Simulation summary

[AM05] ordered Sn0.1Si0.4Ge0.5 (I-4) (remark: doubtful: it includes the strain energy of another functional's geometry): E_f = 0.03 eV per atom